Calculated properties

scalar-relativistic PBE0 gives an isolated pair of neutral H and Ne atoms (lowest electronic state found, relative to the separate atoms) (remark: not checked against measurements) an interaction energy at a separation of 0.05 Å of 2137.5 eV, an interaction energy at a separation of 0.07 Å of 1381.3 eV, an interaction energy at a separation of 0.1 Å of 842.8 eV, an interaction energy at a separation of 0.125 Å of 603.8 eV, an interaction energy at a separation of 0.15 Å of 450.2 eV and an interaction energy at a separation of 0.2 Å of 268.0 eV. r²SCAN ΔSCF on HSE06 geometries gives a Ga atom (bonded to 3 N at 1.88 Å; 2.0 Å from the defect's centre; 3.5 Å into the GaN from the interface at the N face (000-1) of GaN) at interstitial H (charge +1; 5.4 Å into the GaN from the interface at the N face (000-1) of GaN) in a stack of Al₀.₂₅Ga₀.₇₅N grown pseudomorphically on GaN(0001) (remark: atoms' shifts narrowly missed their lab check; one small model of the interface; the alloy is an ordered stand-in) a Ga 2p core-level shift (CLS) referenced to the same atom in the defect-free cell of 1.10 eV. HSE06 (partly with r²SCAN force constants) + T-matrix and Boltzmann transport predicts that the Moᵢ defect in 4H-SiC (4H polytype, neutral, 1e20 defects/cm³, 300 K, relaxation-time approximation) (remark: the same calculation in r2SCAN missed its lab check; from a small supercell, whose images affect the defect strongly) has a frequency at which the cumulative κ_L reaches 50% of its total of 2.4 THz and a phonon mean free path at 50% cumulative thermal conductivity of 1700 nm. DFT (r2SCAN) gives a Ga atom (with a share of the trapped electrons; neighbours O at 1.87 and 2.03 Å; nearest metal Zn at 2.53 Å; 3.81 Å from the defect) at interstitial H (charge -1; as a hydroxyl; nearest metals Ga at 2.2 Å, Zn at 2.4 Å, In at 2.7 Å, Ga at 2.8 Å and Zn at 2.9 Å) in InGaZnO₄ (amorphous, low density, 5.53 g/cm³) (remark: such values missed their lab check; a learned potential made the glass; metals trap two of the electrons, and in HSE06 such forms are almost never as stable as charge +1; includes a lasting rearrangement of the glass; the sign means little, as η is near 1) a C_Q (e²qQ/h) of ⁷¹Ga of 44.3 MHz and a quadrupolar asymmetry parameter η_Q of 0.97. r²SCAN molecular dynamics predicts that one impact of a neutral 15 eV He atom on bare W(100) (incident along the normal, on a line that passes 0.70 Å from W at the top and 1.57 Å from W 1.5 Å below the top, slab at 0 K, depths below the host's highest atom, negative above it) (remark: one trajectory, not a mean) has a lattice kinetic energy of the slab at time 0.5 fs of 0.00 eV, a lattice kinetic energy of the slab at time 2.9 fs of 0.00 eV, a lattice kinetic energy of the slab at time 5.3 fs of 0.00 eV, a lattice kinetic energy of the slab at time 7.8 fs of 0.00 eV, a lattice kinetic energy of the slab at time 11.1 fs of 0.20 eV and a lattice kinetic energy of the slab at time 14 fs of 0.56 eV. rev-vdW-DF2 gives SiCl₃CH₂CHCH₂_ad → SiCl₂CH₂CHCH₂_ad + Cl_ad on PtSi (011) (Si-terminated, axes b < a < c) a d_TS(Si-Cl), breaking bond of 2.63 Å, a ν‡ (magnitude of the imaginary frequency, fixed slab) of 123 cm⁻¹, a total net Bader charge of the adsorbed species in the TS geometry of -1.52 e and a ΔE_ZPE‡ for the forward reaction of -0.04 eV. ωB97M-V/SMD//B3LYP-D4 with no outer waters predicts that ZrF(OH)(H₂O)₆²⁺ (aq) (DD-8 geometry, singlet) has a Zr–F Wiberg BO of 0.70, a Zr-OH bond order (Wiberg) of 0.91, a lowest Zr–O(H2O) WBI of 0.28 and a WBI_max(Zr–OH₂) of 0.34. ωB97M-V/C-PCM//B3LYP-D4 predicts that the aqueous cleavage of the Si-O bond of Si(OH)2-O in the ring Si(OH)2O(Si(OH)2O)3 (a cluster model of SiO2) by HF (3 additional explicit water molecules, 1 M etchant, associative mechanism) (remark: this method missed its lab check) has a reactant-complex free energy at 25 °C, referenced to the free reactants of 13.7 kJ mol⁻¹, a first transition-state free energy with respect to infinitely separated reactants (silicon–fluorine bond formation and hydrogen transfer, 25 °C) of 63.4 kJ mol⁻¹, a ΔG for forming the first intermediate, an adduct, from the separate reactants at 25 °C of 15.4 kJ mol⁻¹, a ΔG of the second intermediate vs. separated reactants (adduct, 25 °C) of 40.4 kJ mol⁻¹, a Gibbs free energy of the third intermediate (adduct) relative to the separated reactants at 25 °C of 27.9 kJ mol⁻¹ and a ΔG‡ of TS4 (Si–O bond scission) measured from the separated reactants at 25 °C of 29.6 kJ mol⁻¹. r²SCAN+rVV10//rev-vdW-DF2 predicts that dissociation of adsorbed SiH₃Br into SiH₃* and Br* on Si-terminated t-WSi₂(112) (tetragonal) (remark: not checked against measurements) has a surface reaction energy ΔE, each adsorbate in its own cell of -1.44 eV. CCSD(T)//ωB97X-D3(BJ) predicts that gaseous AuF2 (name: gold difluoride) (remark: not checked against measurements; not a one-electron transition, so may not be a spectrum's first strong band) has a vertical ionisation energy (VIE) of 12.21 eV. DFT (r2SCAN) predicts that an O vacancy with added N near the interface of amorphous Al2O3 on amorphous InGa3Zn2O8 (0.3 Å into the amorphous InGa3Zn2O8 from interface 1) (remark: one site in one model; includes a wider rearrangement of the stack; a lower structure may be missing; not checked against measurements) has an energy released on binding a free N atom, with the defect in charge state +2 both before and after of 2.55 eV, a N binding energy with E_F at the valence band edge of a-InGa₃Zn₂O₈ (free-atom reference, positive = bound) of 4.03 eV and a binding energy E_b referenced to an isolated N atom, positive for a bound state, for the Fermi level at the conduction band minimum of amorphous InGa₃Zn₂O₈ of 3.75 eV. RPBE + defect scattering theory gives the Si_Zr defect in ZrAl₃ (space group I4/mmm, No. 139) (D0₂₃ structure) (remark: not checked against measurements) an isotropic average of the dilute-limit defect resistivity per at.% of 23.9 μΩ cm per at.%.